DFT results

## ordered GaP0.25As0.75 (Pm, #6), As_P⁰ defect (site 2 of 2), 32-atom host supercell, chemical potentials taken from the elemental phases
GGA-PBEsol results
formation enthalpy: 0.16 eV